Within r2SCAN+rVV10, a bilayer of SnSSe (S-Sn-Se from the bottom) sliding from AbC AcB to AbC BaC stacking (stacking notation starts at the bottom, capitals mark anions) (remark: not checked against measurements) is found to have an absolute value of the vacuum potential step across an isolated SnSSe layer held at this lattice of 0.301 V, a shift in the vacuum electrostatic potential step, Δ(V_above − V_below) of -31.5 mV, a switchable 2D polarisation (half the magnitude of the change in vertical dipole per unit area) of 0.139 pC/m, an interlayer adhesion energy in AbC BaC stacking of 16.00 meV/Å², a sliding energy barrier per unit cell out of AbC BaC stacking of 20.33 meV per unit cell and a sliding barrier per unit area out of AbC BaC stacking of 1.682 meV/Å².